First-principles data

r²SCAN run on Ba4Pd3Ag (Pmm2) finished: mean Bader charge on barium atoms = 1.15 e, mean Bader charge on palladium atoms = -1.22 e, mean Bader charge on silver atoms = -0.93 e
r²SCAN run on NaNbS2 (P63/mmc) finished: abs(C_Q) for Nb = 28.4 MHz, highest-frequency Nb NQR line = 4.74 MHz, electric field gradient V_zz at S = -1.67 ×10²¹ V/m², S-site field-gradient asymmetry parameter = 0.00, abs(C_Q) for S = 2.80 MHz, highest-frequency S NQR line = 1.40 MHz
r²SCAN run on Sr3Al2Ge3 (Cmcm) finished: optical dielectric constant (real part, 633 nm) = 13, absorptive part ε_2 of the complex permittivity for 633 nm light = 14
r²SCAN run on Co2TiSi (Fm-3m) finished: elastic shear modulus = 117 GPa, elastic modulus (E) = 298 GPa, transverse contraction ratio = 0.27, mass density = 6.90 g/cc, inverse volume compressibility = 218 GPa, universal anisotropic index = 0.33
r²SCAN run on MoAs2S (C2/m) finished: S 3p electron count per atom (filled states) = 4.3, DOS-weighted average of E − E_F over occupied S 3p states = -4.06 eV
r2SCAN+rVV10 run on Rb6AuBr5 (C2/m) finished: average volume per atom = 40 Å^3/atom
r2SCAN+U run on CsLuNiO3 (Cmcm) finished: closest Ni–O contact distance = 1.92 angstrom, closest Lu–O contact distance = 2.24 angstrom, closest Cs–O contact distance = 3.06 angstrom
r²SCAN run on Cs2NaTlF6 (Fm-3m) finished: F 2p electron count per atom (filled states) = 5.7, F 2p-band center vs. VBM (occupied states) = -0.87 eV
r2SCAN+rVV10 run on cadmium chloride (CdCl2) (P-3m1) finished: mean Bader charge on cadmium atoms = 1.21 e, mean Bader charge on chlorine atoms = -0.61 e
r²SCAN run on NiCuAu4 (C2/m) finished: ΔE_f = 0.1 eV atom⁻¹
r2SCAN+rVV10 run on SrRh4Bi12 (Im-3) finished: ε_2^inter(3 eV) = 15, ε_2^inter(5 eV) = 6.1
r²SCAN run on LaHf2Ni9 (R-3m) finished: ΔE_f = -0.4 eV atom⁻¹
r²SCAN run on Y3Mg3Rh2Cu (P-62m) finished: optical absorption per unit volume of a small spherical particle in water between 400 and 700 nm = 18 μm²/μm³, optical absorption per unit volume of a small spherical particle in water between 700 and 1350 nm = 4.9 μm²/μm³
r2SCAN+rVV10 run on C15H10N2O (P-1) finished: C 2p electron count per atom (filled states) = 2.7, C 2p-band center vs. VBM (occupied states) = -4.49 eV, H 1s electron count per atom (filled states) = 0.7, H 1s-band center vs. VBM (occupied states) = -5.21 eV, O 2p electron count per atom (filled states) = 4.1, O 2p-band center vs. VBM (occupied states) = -4.24 eV
r2SCAN+rVV10 run on Sr4InS5 (I4) finished: Bader volume averaged over Sr sites = 18.6 Å³, Bader volume averaged over In sites = 22.3 Å³, Bader volume averaged over S sites = 33.5 Å³
r²SCAN run on CuIn3Ga3Ge2 (P-62m) finished: bare conduction-electron plasma energy E_p = 7.04 eV, energy of the lowest plasmon mode = 13.35 eV, quasi-static Q_LSPR (−ε_1/ε_2) at 633 nm = 1.2, percentage of solar radiation absorbed by an opaque slab = 17 %, luminous transmittance T_lum for a 10 nm thin film = 9 %, hyperbolic spectral bandwidth Δ(ħω) = 0.00 eV